DFT results

Crystal, Space group, Method, Remark, Result
BaAu9Zn3, No. 12, r2SCAN, -, absorptive part of the interband relative permittivity at 3 eV 6.1; absorptive part of the interband relative permittivity at 5 eV 5.1
rubidium neodymium tetraphosphate, No. 15, HSE06, 4f levels left out, calculated band gap 7.41 eV
ScZr2Rh4Zn, No. 166, r2SCAN, -, distance between the nearest zirconium and rhodium atoms 2.70 Å; distance between the nearest scandium and rhodium atoms 2.72 Å; distance between the nearest rhodium and zinc atoms 2.78 Å
NiAlCrO4, P4122, r2SCAN+U, -, magnitude of the Al quadrupole coupling constant 2.33 MHz; highest-frequency Al NQR line 0.628 MHz; electric field gradient Vzz at Cr 0.81 ×10²¹ V/m²; ηQ(Cr) 0.47; magnitude of the Cr quadrupole coupling constant 2.94 MHz; highest-frequency Cr NQR line 1.52 MHz